Simulation summary

With r2SCAN ΔSCF on r2SCAN+rVV10 geometries, we obtain for an N atom (in C8H25HfN4; bonded to 2 C and Hf; one of 2 alike) of reacted Hf(NMe2)4 (turned into C8H25HfN4 (with H from the slab, on In and O)) on bixbyite-phase In₂O₃(111) after hydroxylation, with 3.4 OH/nm² in bridging positions (coverage 0.56 × 10¹⁴ cm⁻²) (remark: its lab check passed, but had no case like this; other products may be lower) a core-level N 1s binding energy (from the vacuum level of the adsorbate-free surface, calibrated to one measured line) of 401.68 eV. Calculations on Ag diffusing interstitially in cubic calcium fluoride (path: the lowest for long-range travel, charge +1) with GGA-PBEsol (remark: depends on the cell's size; an unconfirmed saddle; not checked against measurements) yield a migration barrier of 2.01 eV, a migration volume (positive if pressure raises the barrier) of 11.6 Å³, a slope of the migration barrier with tensile biaxial strain in the (001) plane (minimum over orientations) of -105 meV/%, a slope of the migration barrier with tensile biaxial strain in the (001) plane (maximum over orientations) of -60 meV/%, a slope of the migration barrier with tensile strain under uniaxial stress along [110] (minimum over orientations) of -108 meV/% and a slope of the migration barrier with tensile strain under uniaxial stress along [110] (maximum over orientations) of 77 meV/%. Calculations on the recoil ejection of F from the surface of monoclinic ZrO₂ (1̄11) slab, initially bare and then modified by exchanging O for 2 F (0.8 per nm²) (8.194 eV F recoil perpendicular to and away from the surface, site 0.18 Å below the outermost atom, 2 F–Zr surface bonds, cell area 1.33 nm², 0 K, one run) with r2SCAN molecular dynamics (remark: the fragment may still share charge with the slab where its flight was stopped) yield a kinetic energy of the F along the normal (at 6.01 fs) of 7.32 eV, a kinetic energy of the F along the normal (at 12.57 fs) of 5.83 eV, a kinetic energy of the F along the normal (at 18.66 fs) of 4.70 eV, a kinetic energy of the F along the normal (at 26.87 fs) of 3.64 eV, a kinetic energy of the F along the normal (at 36.12 fs) of 2.88 eV and a kinetic energy of the F along the normal (at 44.61 fs) of 2.41 eV. Calculations on the reaction O-H* + O-InEt2* → (O)2InEt* + C2H6 (later ligand exchange; following O-H* + InEt3 → O-InEt2* + C2H6; the grafted In is bonded to one O and one OH of the surface) on SiO₂ (amorphous, OH coverage 4.1 nm⁻²) (A_cell = 1.45 nm²) with HSE06-D3(BJ)//r2SCAN+rVV10 with a CCSD(T) cluster correction (remark: not checked against measurements; one patch of a glass that a learned potential made) yield a reaction energy (to the separated products) of 0.02 eV, a reaction energy (to the adsorbed products, before desorption) of -0.25 eV and a desorption energy of the gaseous product of 0.27 eV. With r²SCAN, we obtain for an extra B atom in amorphous TiN (in one cell, at the highest saddle of the easiest endless path, with nearby atoms N 1.37, Ti 2.05, Ti 2.07, Ti 2.14 Å away, without zero-point energy) (remark: not checked against measurements; for H in metallic glasses such barriers are mostly above the measured ones; a learned potential made the glass) an activation energy of permeation (per atom, from α-rhombohedral B) of 2.56 eV and an activation energy of diffusion of 2.94 eV. With RPBE at r2SCAN's lattice, we obtain for As on N's site next to B on Ga's site in wurtzite GaN (space group P63mc) (charge +2, C1 symmetry, local vibrational mode: the 2nd highest of 8) a harmonic wavenumber of 894 cm-1. Calculations on the reaction CH2* → CH* + H* on Al/Ru-terminated RuAl(110) with harmonic transition-state theory on r2SCAN+rVV10//rev-vdW-DF2 (remark: the same calculation in rev-vdW-DF2 missed its lab check on barriers; the slab's lower magnetic state isn't used) yield a log10 of the forward rate constant in s⁻¹ (200 °C) of 12.1, a log10 of the forward rate constant in s⁻¹ (300 °C) of 12.3, a log10 of the forward rate constant in s⁻¹ (400 °C) of 12.4 and a log10 of the backward rate constant in s⁻¹ (300 °C, per site at unit coverages) of 4.3. Calculations on the metal with the most spin at an O vacancy holding one H (charge 0; with one electron trapped on metals) in amorphous InGaZnO₄ with a low mass density of 5.53 g cm⁻³ with LAK on r2SCAN geometries (remark: not checked against measurements; a learned potential made the glass; the isotropic part lacks core polarization; such forms are almost never the stable ones; most sites may ionize in a larger cell; some sites aren't minima in HSE06) yield an isotropic ¹¹⁵In hyperfine coupling (mean over 21 sites where that is In) of 4929 MHz, an isotropic ¹¹⁵In hyperfine coupling (lowest of 21 sites where that is In) of 2350 MHz, an isotropic ¹¹⁵In hyperfine coupling (highest of 21 sites where that is In) of 9100 MHz, a scatter (1σ) of the isotropic ¹¹⁵In hyperfine coupling (over 21 sites where that is In) of 1739 MHz and an isotropic ¹¹⁵In hyperfine coupling (mean over the 8 sites where it's bonded to 4 O) of 4580 MHz. Calculations on iridium monosilicide (space group Pnma, orthorhombic) (isostructural with MnP, axes chosen so that b < a < c, pulled parallel to [100], only the axial stress nonzero) with r²SCAN yield a transverse strain (perpendicular to the load and to [010], at 1% tensile strain) of 0.0 %, a transverse strain (perpendicular to the load and to [010], at 2.5% tensile strain) of -0.2 %, a transverse strain (perpendicular to the load and to [010], at 3.8% tensile strain) of -0.3 %, a transverse strain (perpendicular to the load and to [010], at 4.4% tensile strain) of -0.4 %, a transverse strain (perpendicular to the load and to [010], at 5% tensile strain) of -0.4 % and a transverse strain (perpendicular to the load and to [010], at 5.6% tensile strain) of -0.5 %. With DD-r2SCAN, we obtain for an Os substitutional on Al in α-alumina (charge-state-specific ground-state geometry) (remark: the supercell may bias an open shell's anisotropy; not checked against measurements) a lowest principal value of the elastic dipole (positive if it expands the crystal) (charge +1, Fermi level at the valence band top) of 8.4 eV, a middle principal value of the elastic dipole (positive if it expands the crystal) (charge +1, Fermi level at the valence band top) of 11.1 eV and a highest principal value of the elastic dipole (positive if it expands the crystal) (charge +1, Fermi level at the valence band top) of 17.5 eV. Calculations on an Au interstitial in ordered In₀.₁₂₅Al₀.₈₇₅N (space group Cm, monoclinic) (alloy with ordered site occupancies) with r²SCAN (remark: this charge state isn't settled) yield a distance from the Au atom to its nearest neighbour, N (charge 0) of 2.09 Å. Calculations on the reaction WCl6(g) + 2 NH3(g) → W(s) + N2(g) + 6 HCl(g) with ωB97M(2) with measured sublimation enthalpies (remark: the same calculation in ωB97M-V missed its lab check) yield a reaction enthalpy at 298 K of 1.28 eV. With r2SCAN+rVV10, we obtain for a gain peak (mostly the Si-H stretch of SiH bonded to Hf and two O) in the infrared difference spectrum (after less before, reacting groups only, field normal to the surface, 20 cm-1 line width) of the step O-H* + SiH3(NSi2H6) → O-SiH3* + disilazane on (1̄11) facet of monoclinic HfO₂ hydroxylated to 2.3 terminal and 2.3 bridging OH sites per nm² (1.3 nm² per periodic cell) (remark: not checked against measurements; the product may have lower forms) an infrared intensity gained (per cell, as that of one line of the same height) of 53 km/mol. Calculations on the gas-phase addition MoO₂(C5H7O2)2 + NH₃ → Mo(NH₂O)(C5H7O2)2(OH) (acac: acetylacetonate) with r2SCAN-D4 on a saddle from the learned potential OrbMol-v2 (remark: not checked against measurements; DFT didn't confirm this saddle) yield a transition-state electronic energy relative to the separated reactants (singlet path, step 2 of 2) of 285.4 kJ/mol. With r²SCAN, we obtain for a W atom (bonded to 1 H at 1.85 Å and 10 W at 2.74 to 3.23 Å; bonded to the added H; 3.1 Å into the electrode from the electrode's outer plane that the polarization points away from) at interstitial H (3.0 Å into the electrode from the electrode's outer plane that the polarization points towards) in a stack of W(001)/orthorhombic Hf₀.₅Zr₀.₅O₂/W(001) stack (remark: one small model of the interface) a Bader charge of W (ground state) of 0.11 e. Calculations on subsurface interstitial Cl under the Si-terminated TaSi2(10-12) surface (1.0 Cl atoms/nm², most stable site 2.15 to 4.3 Å deep) with rev-vdW-DF2 (remark: this method missed its lab check on pure metals; metastable, as a structure with a displaced host atom lies over 1 eV lower; reference state: a host atom moved far off its site) yield an energy relative to Cl on the surface of 8.07 eV.